Simulation summary

[HSE06 on r2SCAN geometries] amorphous InGaZnO4, Ga atom (bonded to 5 O; 3.25 Å from the defect) at interstitial H (charge -1; as a hydroxyl; nearest metals Zn at 2.3 Å, Zn at 2.5 Å, Zn at 2.6 Å, In at 2.7 Å and Ga at 3.3 Å) (remark: such values missed their lab check; a learned potential made the glass; it may ionize in a larger cell; metals trap two of the electrons, and in HSE06 such forms are almost never as stable as charge +1): C_Q (e²qQ/h) of ⁷¹Ga = 11.7 MHz